ferroelectric lithium niobate | SevenNet-l3i5 (machine-learned potential) | relative energy E$_{rel}$ (reference: P4mm structure): -57.77 meV per atom